Computed values

GGA-PBEsol predicts that Rb2GaAlO4 in I-4 has a C13 of 56.44 GPa, a C33 of 74.87 GPa, a C44 of 34.26 GPa, a Poisson's ratio (Voigt–Reuss–Hill average) of 0.312, a vL (polycrystal) of 5.061 km/s and a polycrystalline shear wave velocity of 2.646 km/s. r²SCAN gives monoclinic ordered Hf0.25Zr0.5Ti0.25O2 in #6 (remark: without LO-TO splitting) a highest optical phonon frequency at Γ of 972 cm^-1. r²SCAN gives orthorhombic Zr5Ru in #65 (in the Nb5Ru lattice) a near-Fermi-level density of states (DOS, window half-width ≈ 0.2 eV) of 0.917 states/eV per atom. GGA-PBEsol predicts that LaAg4Zn in Cmmm has a K0 of 91 GPa. rVV10 predicts that monoclinic Hf2TiSe6 in #12 has a formation energy from the elements of -1.20 eV atom⁻¹. AM05 gives tetragonal TiAu2 in #139 ((100) in-plane biaxial strain of -1.2%) a near-Fermi-level density of states (DOS, window half-width ≈ 0.2 eV) of 0.700 states/eV per atom, a mean Fermi velocity ⟨vF⟩ of 1.776 10⁵ m/s, a spin polarisation of the electronic states near the Fermi level of 16.46 % and a largest atomic spin magnetic moment of 0.169 μB. MVS predicts that rhombohedral ZnSeSC2O6F6 in #146 (remark: doubtful) has an orientationally averaged effective hole mass (harmonic average) of 2.688 m_e. vdW-DF-C09 gives hexagonal Ta4Pt3 in #191 a volume per atom of 16.6 A^3/atom. SevenNet-0 (machine-learned potential) predicts that orthorhombic ordered In0.8Al0.2Sb0.6As0.4 in #44 has a θD^el of 172.9 K. HSE predicts that Ru2Al3 in I4/mmm (-4.5% biaxial strain in the (110) plane, other dimensions held) has a near-Fermi-level density of states (DOS, window half-width ≈ 0.2 eV) of 0.167 states/eV per atom, an E_strained − E_unstrained of 92.41 meV atom⁻¹ and an avg. in-plane stress (+ = tension) of -27.74 GPa. PET-OMat-S (machine-learned potential) gives Ti2Pd2Ni2InAl in P-4m2 a formation energy from the elements of -0.54 eV atom⁻¹. PET-OMAD-S (machine-learned potential) gives tetragonal CaScSb in #139 a C44 of 27.60 GPa, a Poisson's ratio (Voigt–Reuss–Hill average) of 0.246, a vL (polycrystal) of 4.517 km/s, a polycrystalline shear wave velocity of 2.621 km/s and a θD^el of 290.7 K. LAK gives SnGeSi4 in P3m1 (at 2 GPa) a volume per atom of 22.9 A^3/atom. r²SCAN predicts that tetragonal Pd2CuZn5 in #139 has a calculated band gap of 0.00 eV. DFT-LDA predicts that orthorhombic Ag2NiSnS4 in #42 has a near-Fermi-level density of states (DOS, window half-width ≈ 0.4 eV) of 0.634 states/eV per atom and a largest atomic spin magnetic moment of 0.000 μB. DFT-LDA predicts that hexagonal Co4PtNi in #191 (under 6 GPa pressure) has a calculated band gap of 0.00 eV. r²SCAN predicts that RbK3S2 in P-4m2 has a volume per atom of 35.2 A^3/atom. r²SCAN gives rhombohedral SrAgCuZn in #160 (remark: doubtful) an intraband plasma energy for polarisation parallel to the c axis of 3.384 eV and a product of resistivity and electron mean free path along the c direction of 29.23 10⁻¹⁶ Ω m². GGA-PBEsol predicts that AuPt2Zn in P4/mmm has a volume per atom of 15.1 A^3/atom. vdW-DF2 gives monoclinic SbSBr in #12 (remark: without LO-TO splitting) a highest optical phonon frequency at Γ of 283 cm^-1. GGA-PBEsol predicts that Ca3LaFe4C4 in I4mm (-0.5% biaxial strain in the (100) plane) has a near-Fermi-level density of states (DOS, window half-width ≈ 0.4 eV) of 0.777 states/eV per atom, an E_strained − E_unstrained of 0.475 meV atom⁻¹ and an avg. in-plane stress (+ = tension) of -0.869 GPa. HSE gives tetragonal NbGeAs in #107 a calculated band gap of 0.00 eV. GGA-PBEsol predicts that orthorhombic LaRh2Pt3 in #65 has a volume per atom of 17.7 A^3/atom. HSE gives Ge2STe in R3m (at 2 GPa) a calculated lowest direct bandgap of 0.777 eV.